Task: estimate the r2SCAN+rVV10 result for Ni₁₂W₂Re (space group I4/m).
Answer: calculated band gap 0.0 eV

Q: What does r2SCAN+D3(BJ) give for In₂Sb₄Se₄Te₅ (space group Cm)?
A: The calculated band gap is 0.3 eV.

Q: What does HSE give for a (10-10)-oriented SnPd₂ surface (space group P-62m) (6.4 Å thick film)?
A: The calculated band gap is 0.0 eV.
Experiment gives bulk SnPd2 (C37, Pnma) a band gap of 0 eV (a metal, no gap).

Task: estimate the HSE result for a (0001)-oriented Cu₃YMg₃ surface (space group P6₃/m) (4.4 Å thick film).
Answer: calculated band gap 0.0 eV

Q: What does GGA-PBEsol give for Cu₃Ni₂Pt (space group Pm)?
A: The calculated band gap is 0.0 eV.

Task: estimate the HISS result for a (100)-oriented MnCd₄S₄Se surface (space group I-4) (13.8 Å thick film).
Answer: calculated band gap 2.1 eV

Q: What does r²SCAN give for the (010) surface of Ag2CrGaF8 (space group Cmmm) (3.8 Å film)?
A: The calculated band gap is 2.5 eV.

Q: What does HISS give for a (11-20)-oriented ZnCuPt₂Sc₄ surface (space group R-3m) (4.6 Å thick film)?
A: The calculated band gap is 0.0 eV.